First-principles data

[r2SCAN] Fe5Co4Ge in C2/m: elastic constant (C44) = 80.7 GPa, elastic constant (C55) = 120 GPa, elastic constant (C66) = 140 GPa, elastic constant (C15) = 40.6 GPa, elastic constant (C25) = -24.6 GPa, elastic constant (C35) = -11.9 GPa
[r²SCAN+rVV10 shifted to the HSE06 gap] SrZrBr6 in C2/m: refractive index at 589 nm (along b) = 2.01, refractive index at 589 nm (at 37° from c) = 2.02, refractive index at 589 nm (at 21° from a) = 2.05
[r2SCAN] MgF2 in Imma: electron density of states mass = 0.67 m_e, effective density of conduction states at 300 K = 1.4e+19 per cm³, distance to the next conduction band = 4.63 eV, hole mass = 10 m_e, hole density of states mass = 18 m_e, effective density of valence states at 300 K = 1.8e+21 per cm³
[r²SCAN+rVV10] UDyPb2S6 in R3: sizes of spin moments without 4f moments (with spin-orbit coupling, U) = 1.13 μB
[r²SCAN shifted to the HSE06 gap] HgCr2Se3S in Imm2: refractive index at long wavelengths = 3.21, electronic permittivity = 10.3, refractive index at 589 nm = 3.91, birefringence at long wavelengths = 0.011, birefringence at 589 nm = 0.135, onset of direct absorption at 1 per μm = 0.81 eV
[r2SCAN] MoPa2O6 in I4/mmm: mean electron effective mass = 1.40 m_e
[r2SCAN] MgPdIn in I4mm: mean Bader charge (Mg) = 1.58 e, mean Bader charge (Pd) = -1.30 e, mean Bader charge (In) = -0.27 e
[r2SCAN] AgPtPdSb in F-43m: states at the Fermi level = 0.35 per eV per atom